When AlBNSb (space group #25) is calculated with PBEsol, the lowest optical phonon frequency at Γ (imaginary shown as negative) is 127.9 cm^-1.